Task: estimate the r²SCAN+rVV10 result for Si(111), with one H on each top Si atom, after adsorbing 3.5 HF per nm² (1.15 nm² cell) (remark: a rebuilt layer, which a real surface needn't reach; from a provisional projection).
Answer: bond-averaged H-Si ICOHP for added H atoms with Si coordination number 1 -6.17 eV and average covalent bond order ICOBI between H and Si for newly added H bonded to 1 Si 0.93